With LAK, we obtain for FeSi-type manganese silicide an E_form of -0.10 eV/atom. Measurements on it find a formation enthalpy of -14.48 kcal/mol (298 K).